DFT results

## tetragonal KLiS (#129)
TDDFT on the F centre (PBE0, in an embedded cluster) results
mean F-center absorption energy (TDDFT): 2.75 eV
TDDFT transition energy of the lowest F-center sub-band: 2.56 eV
F-band splitting from TDDFT: 0.29 eV

## Cs6SI4 (R-3c)
TDDFT on the F centre (PBE0, in an embedded cluster) results
mean F-center absorption energy (TDDFT): 1.58 eV
TDDFT transition energy of the lowest F-center sub-band: 1.39 eV
F-band splitting from TDDFT: 0.44 eV

## anti-K2NiF4-type K4OBr2
TDDFT on the F centre (PBE0, in an embedded cluster) results
mean F-center absorption energy (TDDFT): 2.10 eV
TDDFT transition energy of the lowest F-center sub-band: 1.964 eV
F-band splitting from TDDFT: 0.42 eV

## tetragonal Ca2OTe (#129)
TDDFT on the F centre (PBE0, in an embedded cluster) results
mean F-center absorption energy (TDDFT): 2.42 eV
TDDFT transition energy of the lowest F-center sub-band: 2.31 eV
F-band splitting from TDDFT: 0.32 eV

## tetragonal K3Mg2Cl7 (#139)
TDDFT on the F centre (PBE0, in an embedded cluster) results
mean F-center absorption energy (TDDFT): 2.81 eV
TDDFT transition energy of the lowest F-center sub-band: 2.68 eV
F-band splitting from TDDFT: 0.19 eV

## rhombohedral Cs4MgCl6 (#167)
TDDFT on the F centre (PBE0, in an embedded cluster) results
mean F-center absorption energy (TDDFT): 2.14 eV
TDDFT transition energy of the lowest F-center sub-band: 1.89 eV
F-band splitting from TDDFT: 0.54 eV

## rhombohedral Rb6OBr4 (#167)
TDDFT on the F centre (PBE0, in an embedded cluster) results
mean F-center absorption energy (TDDFT): 1.95 eV
TDDFT transition energy of the lowest F-center sub-band: 1.77 eV
F-band splitting from TDDFT: 0.40 eV

## zinc-blende BeO
TDDFT on the F centre (PBE0, in an embedded cluster) results
mean F-center absorption energy (TDDFT): 5.81 eV
TDDFT transition energy of the lowest F-center sub-band: 5.81 eV
F-band splitting from TDDFT: 0.00 eV

## NaCl (P63/mmc)
TDDFT on the F centre (PBE0, in an embedded cluster) results
mean F-center absorption energy (TDDFT): 2.68 eV
TDDFT transition energy of the lowest F-center sub-band: 2.53 eV
F-band splitting from TDDFT: 0.44 eV

## tetragonal RbLiSe (#129)
TDDFT on the F centre (PBE0, in an embedded cluster) results
mean F-center absorption energy (TDDFT): 2.33 eV
TDDFT transition energy of the lowest F-center sub-band: 2.18 eV
F-band splitting from TDDFT: 0.23 eV

## tetragonal Rb2CaCl4 (#139)
TDDFT on the F centre (PBE0, in an embedded cluster) results
mean F-center absorption energy (TDDFT): 2.28 eV
TDDFT transition energy of the lowest F-center sub-band: 2.16 eV
F-band splitting from TDDFT: 0.36 eV

## Rb6SeI4 (R-3c)
TDDFT on the F centre (PBE0, in an embedded cluster) results
mean F-center absorption energy (TDDFT): 1.57 eV
TDDFT transition energy of the lowest F-center sub-band: 1.38 eV
F-band splitting from TDDFT: 0.39 eV

## tetragonal KLiTe (#129)
TDDFT on the F centre (PBE0, in an embedded cluster) results
mean F-center absorption energy (TDDFT): 2.19 eV
TDDFT transition energy of the lowest F-center sub-band: 2.053 eV
F-band splitting from TDDFT: 0.20 eV

## rhombohedral Cs6SeI4 (#167)
TDDFT on the F centre (PBE0, in an embedded cluster) results
mean F-center absorption energy (TDDFT): 1.51 eV
TDDFT transition energy of the lowest F-center sub-band: 1.321 eV
F-band splitting from TDDFT: 0.44 eV

## K3Ca2Cl7 (I4/mmm)
TDDFT on the F centre (PBE0, in an embedded cluster) results
mean F-center absorption energy (TDDFT): 2.26 eV
TDDFT transition energy of the lowest F-center sub-band: 2.13 eV
F-band splitting from TDDFT: 0.39 eV

## zinc-blende BeS
TDDFT on the F centre (PBE0, in an embedded cluster) results
mean F-center absorption energy (TDDFT): 3.05 eV
TDDFT transition energy of the lowest F-center sub-band: 3.05 eV
F-band splitting from TDDFT: 0.00 eV

## tetragonal Sr4CaO5 (#87)
TDDFT on the F centre (PBE0, in an embedded cluster) results
mean F-center absorption energy (TDDFT): 3.32 eV
TDDFT transition energy of the lowest F-center sub-band: 2.96 eV
F-band splitting from TDDFT: 0.54 eV

## K2NiF4-type Rb2MgF4 (I4/mmm)
TDDFT on the F centre (PBE0, in an embedded cluster) results
mean F-center absorption energy (TDDFT): 3.39 eV
TDDFT transition energy of the lowest F-center sub-band: 3.34 eV
F-band splitting from TDDFT: 0.14 eV

## zinc-blende MgS
TDDFT on the F centre (PBE0, in an embedded cluster) results
mean F-center absorption energy (TDDFT): 2.96 eV
TDDFT transition energy of the lowest F-center sub-band: 2.96 eV
F-band splitting from TDDFT: 0.00 eV

## Na2BrCl (R-3m)
TDDFT on the F centre (PBE0, in an embedded cluster) results
mean F-center absorption energy (TDDFT): 2.90 eV
TDDFT transition energy of the lowest F-center sub-band: 2.686 eV
F-band splitting from TDDFT: 0.33 eV

## tetragonal Cs3Ca2Cl7 (#139)
TDDFT on the F centre (PBE0, in an embedded cluster) results
mean F-center absorption energy (TDDFT): 2.28 eV
TDDFT transition energy of the lowest F-center sub-band: 2.10 eV
F-band splitting from TDDFT: 0.52 eV

## matlockite-type SrClF
TDDFT on the F centre (PBE0, in an embedded cluster) results
mean F-center absorption energy (TDDFT): 3.00 eV
TDDFT transition energy of the lowest F-center sub-band: 2.80 eV
F-band splitting from TDDFT: 0.62 eV

## wurtzite LiBr
TDDFT on the F centre (PBE0, in an embedded cluster) results
mean F-center absorption energy (TDDFT): 2.93 eV
TDDFT transition energy of the lowest F-center sub-band: 2.90 eV
F-band splitting from TDDFT: 0.11 eV